Computed values

crystal, symmetry, functional, N(E) within ~0.4 eV of EF [states/eV per atom]
Pd4NiAlP, P4/mmm, MS0, 0.252